Computed values

BiScO3 (Pnma) | DFT-HSE06 | calculated energy gap 4.0 eV
Cs5ScWO4(BO3)2 (P21) | DFT-r2SCAN | calculated energy gap 3.2 eV
Ca2Y6BiSe7 (Fm-3m) | DFT-r2SCAN | calculated energy gap 0.0 eV
Pt16Sn16S15 (P1) | DFT-r2SCAN | calculated energy gap 0.6 eV
KAgGaAlO4 (P21) | DFT-HSE06 | calculated energy gap 3.1 eV
CuGa2F7 (C2/c) | DFT-HSE06 | calculated energy gap 2.8 eV
olivine-type Mg2GeS4 | DFT-HSE06 | calculated energy gap 3.5 eV
MgBe3SiN4 (P42/m) | DFT-HSE06 | calculated energy gap 5.5 eV